Simulation summary

[AM05] CsCl-type CoFe: N(E) within ~0.2 eV of E_F = 0.824 states/eV per atom, ⟨v_F⟩ = 3.572 10⁵ m/s, spin polarization near the Fermi level = -61.92 %, highest spin magnetic moment among all atomic sites = 2.726 μB; vs expt.: ordered moment 2.9 μB (for Fe, ordered alloy, neutron diffraction and magnetometer)
[DFT-PBEsol] FeCo₂Pt₄Ni (P2/m): N(E) within ~0.2 eV of E_F = 1.146 states/eV per atom, spin polarization near the Fermi level = -56.71 %, highest spin magnetic moment among all atomic sites = 2.864 μB
[r2SCAN+SOC] AuTl (Pnma): N(E) within ~0.2 eV of E_F = 0.315 states/eV per atom
[HISS] Ba₂Li₆In (P-3m1), +3% uniaxial strain along [0001], other dimensions held (remark: doubtful: the k-mesh, or the interpolation on it, may be too coarse): N(E) within ~0.2 eV of E_F = 0.412 states/eV per atom, strain energy = 1.457 meV/atom, applied uniaxial stress (σ > 0 for tension) = 0.636 GPa
[DFT (LDA)] ZrCo2In (Fm-3m): N(E) within ~0.2 eV of E_F = 0.855 states/eV per atom, ⟨v_F⟩ = 2.473 10⁵ m/s, spin polarization near the Fermi level = 9.71 %, highest spin magnetic moment among all atomic sites = 0.296 μB
[HSE06+D3(BJ)] tantalum(IV) selenide (R-3m), +2.4% uniaxial strain along [1-100]: N(E) within ~0.2 eV of E_F = 0.447 states/eV per atom, ⟨v_F⟩ = 6.259 10⁵ m/s
[DFT-PBEsol] MoPt2-type VNi₂: N(E) within ~0.2 eV of E_F = 0.856 states/eV per atom, ⟨v_F⟩ = 3.491 10⁵ m/s
[HSEsol] Gd₂Ni₂In (P4/mbm): N(E) within ~0.2 eV of E_F = 0.417 states/eV per atom, spin polarization near the Fermi level = 2.59 %, highest spin magnetic moment among all atomic sites = 7.114 μB
[DFT-r2SCAN] LaNi (Cmcm), -1% biaxial strain in the (001) plane: N(E) within ~0.2 eV of E_F = 0.809 states/eV per atom, ⟨v_F⟩ = 4.087 10⁵ m/s, strain energy = 0.701 meV/atom, mean in-plane normal stress in the tension-positive convention = -0.512 GPa
[DFT-PBEsol] CoNiAl₂ (Pmma): N(E) within ~0.2 eV of E_F = 0.577 states/eV per atom
[DFT-HSE06] Ni₂Cu₂Al₃ (I4mm), +1.2% biaxial strain in the (001) plane: N(E) within ~0.2 eV of E_F = 0.248 states/eV per atom, strain energy = 1.377 meV/atom, mean in-plane normal stress in the tension-positive convention = 1.436 GPa
[mBEEF] ZrNbSi2Bi2 (P4mm), +2.4% uniaxial strain along [001], other dimensions held (remark: doubtful): N(E) within ~0.2 eV of E_F = 0.295 states/eV per atom